With ωB97M-V/C-PCM//B3LYP-D4, we obtain for the aqueous cleavage of the Si-C bond of Si(OH)F2-CH2SiH3 (a cluster model of SiC or SiCO) by two HF (3 further explicit waters, etchant at 1 mol/L, its parts already together, associative path) (remark: this method missed its lab check; B3LYP-D4 and ωB97M-V disagree, so the saddle may be misplaced) a Gibbs free energy barrier at 25 °C (largest rise from the reactants or any preceding minimum) of 142.8 kJ mol⁻¹ and a lg(k/s⁻¹) per bond from Eyring theory at 25 °C and c(preassociated etchant) = 1 mol/L of -12.2.
Calculations on an ordered monolayer of the thiol C18H38S (R-SH → RS* + ½ H2, R = octadecyl) on unmodified copper (110) with rev-vdW-DF2 (remark: this kind of calculation missed its lab check; without the metal adatoms that real thiolates bind) yield an optimal packing density among 3.72, 4.46 and 5.58 (lowest energy per molecule) of 4.46 molecules/nm².
Calculations on a Zn atom (bonded to 4 O; 3.50 Å from the defect) at an O vacancy holding one H (charge +1; as H on metal; the missing O was bonded to 4 Zn; nearest metals Zn at 1.9 Å, Zn at 2.0 Å, Zn at 2.0 Å, Zn at 3.0 Å and Zn at 3.5 Å) in amorphous ternary oxide containing indium and zinc in a mole ratio of 1 to 3 with HSE06 on r²SCAN geometries (remark: such values missed their lab check; a learned potential made the glass) yield a C_Q (e²qQ/h) of ⁶⁷Zn of -14.4 MHz.
With ωB97X-D3(BJ), we obtain for the gas-phase protolysis Si(CH3)4 + CH3CH2OH → Si(CH3)3(OCH2CH3) + CH4 a Si-O distance (new bond, first product) of 1.66 angstrom, a first-product Mayer bond order for the newly created Si–O bond of 1.13, a partial atomic charge (Hirshfeld) on Si in product 1 of 0.43 e, a H–C internuclear separation for the new bond in the second-listed product of 1.10 angstrom and a Mayer bond order of the second product's new hydrogen–carbon bond of 1.00.
With RPBE on r²SCAN geometries, we obtain for Os migration by the vacancy mechanism in ZrC (Fm-3m) (on Zr's site, paired with a vacancy of Zr) (remark: not checked against measurements; a lower path may be missing; activation energies built on it missed their lab check) an Em (3D) of 5.03 eV and a highest transition-state energy among the impurity hops, referenced to the ground-state impurity–vacancy complex of 4.84 eV.
Calculations on TDMA-Sn on a bare Ni(111) slab (1.20 intact molecules per nm²) with rev-vdW-DF2 yield a min. d(N–Ni), adsorbate N to surface Ni of 1.96 angstrom.
With r²SCAN+rVV10, we obtain for the clean GaAs(110) surface with an adsorbed Zn_3 cluster (lowest-lying isomer found, unreacted with the support) (remark: this method missed its lab check; may include a change of the surface itself) a −E_form per atom of the adsorbed cluster, relative to isolated adatoms (positive = stable) of 0.05 eV, an E_(N−1) + E1 − EN (adsorbed clusters and isolated adatom) of 0.27 eV, a formation energy per atom with respect to bulk metal of 0.61 eV and a per-atom atomisation energy of the adsorbed cluster into gas-phase atoms, leaving the clean slab of 1.07 eV.
With GGA-PBEsol, we obtain for the band of the antisymmetric deformation of CH3 bonded to Si (6 modes per cell) at the reacting site after the step N-H* + SiMe3(NMe2) → N-SiMe3* + HNMe2 on amine-functionalized monoclinic HfO₂(001) (3.8 bridging NH₂ per nm², 3.8 bridging OH per nm²) (cell area 1.1 nm²) (remark: not checked against measurements; the product may have lower forms) an out-of-plane IR intensity per cell of 6.8 km/mol.
With GGA-PBEsol, we obtain for a Cr interstitial defect in 3C-silicon carbide (F-43m) (defect charge +1, spin magnetic moment 5 μB) a nearest-neighbor Cr–C distance (4 C atoms) of 1.97 angstrom, a radial force constant kr between Cr and each of its 4 nearest C neighbours of 12.8 eV/Å², a nearest-neighbor Cr–Si distance (6 Si atoms) of 2.32 angstrom and a radial force constant kr between Cr and each of its 6 nearest Si neighbours of 7.7 eV/Å².
Calculations on an O atom (bonded to 1 Ga and 2 Zn; 3.14 Å from the defect) at an O vacancy holding one H (charge +1; as H on metal; the missing O was bonded to 1 Ga and 3 Zn; nearest metals Zn at 1.6 Å, Ga at 2.3 Å, Zn at 2.5 Å, Ga at 3.0 Å and Zn at 3.2 Å) in amorphous 1:3:6 indium-gallium-zinc oxide with r2SCAN meta-GGA (remark: such values missed their lab check; a learned potential made the glass) yield a ¹⁷O quadrupole coupling constant (C_Q) of -5.21 MHz and an asymmetry parameter of the nuclear quadrupole interaction of 0.88.
Calculations on the reaction MoH2Cp2* + H* → MoHCp2* + H2* on Si-terminated tetragonal MoSi2(112) precovered with 7.3 H per nm² (surface cell area 1.65 nm²) with harmonic transition-state theory on RPBE//rev-vdW-DF2 (remark: the surface itself rearranges; may be too fast, as any rise to the separated fragments isn't counted) yield a 200 °C forward rate constant per site at unit coverages, log10(k/s⁻¹) of 1.7, a 300 °C forward rate constant per site at unit coverages, log10(k/s⁻¹) of 3.6 and a 400 °C forward rate constant per site at unit coverages, log10(k/s⁻¹) of 5.0.
With HSE06-D3(BJ)//r²SCAN+rVV10 with a CCSD(T) cluster correction, we obtain for the etch step (*O)SiF3 + Cl2(g) → *OCl + SiClF3(g) (Cl2 breaking the last Si-O back bond; once the site has reacted with 3 HF) on bare α-quartz SiO₂(0001) closed by siloxane bridges (1.44 nm² surface cell) (remark: r2SCAN+rVV10 missed its lab check on barriers; a lower path may exist) an activation energy Ea with respect to the adsorbed reactant state of 3.36 eV, a transition-state energy relative to the separated reactants of 3.14 eV, a reverse barrier from the adsorbed products of 1.91 eV and a max(E_later − E_earlier) over all pairs of states on the reaction pathway, desorption included of 3.36 eV.
With r²SCAN+rVV10, we obtain for the reaction N-H* + Al2Me6 → N-Al2Me5* + CH4 (first ligand exchange) on β-Si₃N₄(0001) functionalized with 6.0 NH₂ and 6.0 NH per square nanometer (1.50 nm² supercell) a μ_after − μ_before for the surface in this step (per cell, outward component, without any gaseous product) of -0.37 e Å.
With HSE06 hybrid DFT, we obtain for an Y-on-Zr substitution neighboring an Y-on-Zr substitution in zirconium silicate (I4₁/amd) (charge -1, spin 1/2, about Cs symmetry, nucleus: O with 1 Si at 1.60 Å and 2 Zr at 2.15 to 2.30 Å, 2.65 Å from the atom with the most spin, mean of 2 alike) (remark: the sign means little, as η is near 1) a ¹⁷O CQ of 2.41 MHz and a nuclear quadrupole coupling asymmetry η of 1.
With r2SCAN meta-GGA, we obtain for an O atom (bonded to 2 In and 2 Zn; 2.98 Å from the defect) at an O vacancy with one H 2.2 Å away (charge -1; as H on metal; the missing O was bonded to 1 In, 1 Ga and 1 Zn; the metals nearest to the vacant site are In at 1.6 Å, Ga at 1.7 Å, Zn at 2.5 Å, Zn at 2.7 Å and Ga at 3.7 Å) in amorphous InGaZnO4 (remark: such values missed their lab check; a learned potential made the glass; metals trap two of the electrons, and in HSE06 such forms are almost never as stable as charge +1; the sign means little, as η is near 1) a ¹⁷O quadrupole coupling constant (C_Q) of 1.04 MHz and an asymmetry parameter of the nuclear quadrupole interaction of 0.92.
With r2SCAN meta-GGA, we obtain for W substituting for Al at the coincidence interface of RuAl(110) with O-terminated α-quartz SiO2(0001) (substituting on the most open Al site, one solute atom per 1.26 nm², matched at 10:6 surface cells, rotated by 0°, SiO2 strained by 1.1% and -1%) (remark: not checked against measurements; an idealized interface, with no sites tried inside the SiO2; the partner has distorted; may not be fully relaxed; the host has moments that may be an artifact; the interface was relaxed in a higher electronic state) an E_seg relative to a substitutional site in bulk RuAl (negative if bound) of 0.90 eV.
Calculations on the Si–O bond-breaking reaction of the SiO₂ model cluster Si(OSiH₃)(OH)₂-OSiH₃ with HF and H₃PO₄ in water (associative mechanism, 3 additional explicit waters, preformed etchant complex at 1 mol/L) with LC-ωPBE-D3(BJ)/SMD//B3LYP-D4 (remark: this method missed its lab check) yield a Gibbs free energy change from the separated reactants to the product complex at 25 °C of 17.5 kJ mol⁻¹.
Calculations on the aqueous-phase hydrolysis of the Si-O linkage by water in the Si(OH)₃-OSi(OH)₂F cluster representing SiO₂ (associative route in pure H₂O, 3 explicit waters in addition to the reactants) with ωB97M-V/SMD//B3LYP-D4 (remark: this method missed its lab check) yield a gas-phase electronic term ΔE‡_gas of the Gibbs energy of activation at 25 °C of 93.1 kJ mol⁻¹, an implicit-solvent correction to the activation free energy at 25 °C of -21.7 kJ mol⁻¹, a vibrational zero-point term in the activation Gibbs energy at T = 25 °C of 0.7 kJ mol⁻¹, a thermal enthalpy contribution to ΔG‡ at 25 °C of -3.3 kJ mol⁻¹ and an entropy term (-TΔS) of the free energy barrier at 25 °C of 7.2 kJ mol⁻¹.
Calculations on SiMe3Cl adsorbed on GaN(0001), with H on three in four of the top Ga atoms (coverage 0.95 per nm², reacted: split into SiC3H9 (on H) and Cl (on Ga), 1 Si-Cl bond opened) with r²SCAN+rVV10 (remark: not checked against measurements; the slab has an unscreened polarization field; other products may be lower) yield a reactive chemisorption energy, gas-phase reference (negative = exothermic) of -1.26 eV.
Calculations on gaseous FeCpMe(CO)2 (name: dicarbonyl(cyclopentadienyl)(methyl)iron) with binary-encounter-Bethe (BEB) theory on Hartree-Fock orbitals with an ωB97M-V threshold (remark: not checked against measurements) yield a total ionization cross section at an incident electron energy of 8 eV of 0.0387 Å², a total ionization cross section at an incident electron energy of 10 eV of 0.394 Å², a total ionization cross section at an incident electron energy of 12 eV of 1.34 Å², a total ionization cross section at an incident electron energy of 15 eV of 2.82 Å², a total ionization cross section at an incident electron energy of 20 eV of 6.35 Å² and a total ionization cross section at an incident electron energy of 30 eV of 12.8 Å².
Calculations on interstitial Si neighboring an Al substitutional in c-silicon (net magnetization 1 μB (q = +2), 0 μB (q = +1)) with HSE06 hybrid DFT (remark: it has rearranged away from the named sites; such barriers missed their lab check, and real ones can be far lower) yield a classical hole capture barrier at charge +1 from the configuration coordinate diagram of 0.69 eV and an activation barrier for capture of a hole at charge +1, Marcus model of 0.82 eV.
Calculations on an unsaturated bond on a Si atom bonded to three C atoms, close to the interface of Al₂O₃ on 4H-SiC(0001) (0.9 Å into the 4H-SiC from interface 1, the Si face, (0001), of 4H-SiC against Al2O3, total charge -1, reaction: among the atoms of Si-H + H in a bond of the channel, a step that breaks C-H, Si-H, O-Al and Al-O and forms Si-C, Si-H, O-Al, Al-O, Al-H, Al-O, O-Al and Al-H) with r2SCAN meta-GGA (remark: one path at one site in one model; a more direct path may be much lower; more than one step, with one saddle converged; not checked against measurements) yield an energy barrier from the initial state to the transition state of 0.86 eV and an energy of the transition state relative to the final state of 3.37 eV.
With RPBE//rev-vdW-DF2, we obtain for Ti(cyclo[CCHCHCHCH])(CH3)2Cp adsorbed on Si/Ti-terminated Ti5Si3(0001) (remark: the same calculation in rev-vdW-DF2 missed its lab check; the program warned about an electronic state; an adsorbate's ring lies on the surface, and has nearly left its metal) a formation energy, ΔE_form, using solid Ti, CH₄ gas and H₂ gas as references of 13.53 eV.
Calculations on Ru replacing Si at the coincidence-lattice interface between Si-terminated CoSi₂(111) and Ta-terminated TaN(0001) in the WC structure (1 solute per 0.86 nm², 7:12 surface unit cell match, twist angle 10.9°, TaN strain -2.2% and -2.2%) with GGA-PBEsol (remark: the same calculation in r2SCAN missed its lab check; an idealized interface, with no sites tried inside the TaN; may depend strongly on the coverage; the conductor would break within itself first) yield a Rice-Wang ΔW_sep per solute, solute retained on the cleaved CoSi₂ surface (< 0 embrittling) of 0.27 eV.